DFT results

crystal	system	theory	remark	mean bond length of Cl bound to 1 cation (at the face with the higher vacuum level) [Å]	mean Bader charge of Cl bound to 1 cation (at the face with the higher vacuum level) [e]	average bond length d_avg of Cl coordinated to 3 metal atoms at the surface with higher E_vac [angstrom]	mean QTAIM charge of Cl coordinated by 3 cations at the surface with the higher vacuum level [e]	average bond length d_avg of O coordinated to 3 metal atoms at the surface with higher E_vac [angstrom]	mean QTAIM charge of O coordinated by 3 cations at the surface with the higher vacuum level [e]
t-HfO₂ (112) slab in vacuum (P42/nmc, 8 cation layers)	indexed with a = 3.6 Å, b = 3.6 Å, c = 5.2 Å, coverage of 3 HCl per 36 Å² on each surface	r2SCAN+rVV10	not checked against measurements; it may have no barrier to the lower form; sensitive to the arrangement of H; only metastable	2.60	-0.67	2.70	-0.68	2.06	-1.28